First-principles data

hexagonal WTaN2 [P-6m2, #187]; PBE; atomic volume: 11 Å3/atom
dititanium monoxide, thin (10-10)-oriented layer, roughly 10 angstroms thick; PBEsol+U; average DOS within approximately ±0.2 eV of the Fermi level: 1.132 states/eV per atom
monoclinic SnSi3CGe3 [Cm, #8]; PET-MAD-S 1.6 (machine-learned potential); atomic volume: 20 Å3/atom
orthorhombic Pd2GeSi [Pmn2_1, #31], (100) face, 7.0 Å slab; PBE; surface energy γ: 1.1 J/m²
monoclinic Bi3SbS3Te3 [Cm, #8]; PET-OMat-S (machine-learned potential); atomic volume: 34 Å3/atom
trigonal SnGa4Ba [P3m1, #156], (11-20) face, 4.8 Å slab; LDA (remark: doubtful: it includes the strain energy of another functional's geometry); surface energy γ: 0.6 J/m²
chalcopyrite CuInSe2 [I-42d], (110) surface, 6.1 Å film; PBEsol; calculated min. direct gap: 0.940 eV; vs experiment: bulk CuInSe2 (chalcopyrite, I-42d): band gap = 1.04 eV
dhcp Al [P63/mmc], (0001) surface, 16.4 Å film; SCAN; average DOS within approximately ±0.2 eV of the Fermi level: 0.451 states/eV per atom
hexagonal MoSeTe [P-6m2, #187], V_Mo× (next to 6 Te), 24-site supercell, all Δμ = 0 relative to the elemental phases; PET-OMat-S (machine-learned potential) (remark: doubtful: it includes the strain energy of another functional's geometry); formation energy: 2.6 eV
Mg6HgSn [P4/mmm], Ga substituting for Sn, 1 in 4; PET-MAD-S 1.6 (machine-learned potential); substitution energy: 0.3 eV
LaMn2Li3 [P6/mmm], Lu substituting for La, 1 in 6; PBEsol; average DOS within approximately ±0.4 eV of the Fermi level: 0.823 states/eV per atom; spin polarization near the Fermi level: 1.95 %; total magnetic moment per cell: 0.101 Bohr magnetons; largest atomic spin magnetic moment: 3.340 Bohr magnetons
lacunar spinel GaMo4S8 [F-43m, #216], (001) face, 4.8 Å slab; r²SCAN+D3(BJ)-ATM (remark: doubtful: it includes the strain energy of another functional's geometry); surface energy γ: 0.6 J/m²
CaF2-type nickel disilicide, Cu_Ni, 12.5% Cu-doped; PBE; average DOS within approximately ±0.4 eV of the Fermi level: 0.307 states/eV per atom
monoclinic KSbO2 [C2/c, #15], (001) face, 6.9 Å slab; PBE+D3(BJ); electron affinity: 2.5 eV
blue gold (In2Au), (110) face, 11.6 Å slab; PBEsol; vacuum work function: 4.4 eV
GeBi2Te4, V_Te× (3-fold site) in a sheet, supercell size: 28 atoms; PBE (remark: doubtful); electron affinity: 4.2 eV